First-principles data

[vdW-DF-cx] Ti4PtNi3Si4 [Pm], -2.4% biaxial strain in the (001) plane (remark: doubtful: the average over energy may be far from the value at the Fermi level itself, and can even change the other way): density of states within about 0.4 eV of the Fermi energy = 0.486 states/eV per atom